Computed values

When an adatom of Co on free-standing monolayer 2H-WSe2 is calculated with r²SCAN+rVV10 (remark: not checked against measurements), the binding energy of the free neutral atom to the sheet (positive if bound) is 1.72 eV.